Computed values

Task: estimate the r2SCAN meta-GGA result for Bi2Cu5B4O14 in No. 2.
Answer: nearest-neighbour B–O distance 1.36 angstrom, nearest-neighbour Cu–O distance 1.89 angstrom and nearest-neighbour Bi–O distance 2.15 angstrom